As1 Ca1 Cs1 S4 (space group P21/m) was studied in r²SCAN+rVV10 shifted to the HSE06 gap, where its refractive index at 589 nm (at 38° from c) equals 2.14, its refractive index at 589 nm (along b) equals 2.19 and its refractive index at 589 nm (at 19° from a) equals 2.22.